Within PET-OMat-S (machine-learned potential), ordered Hf2ZrAl0.25Ga0.75 (Fmm2, orthorhombic) (remark: doubtful: the cell and its end members may not have kept one structure) is found to have an enthalpy of mixing ΔH_mix from the Pmm2 end members Hf2ZrAl and Hf2ZrGa of 1.021 meV per atom.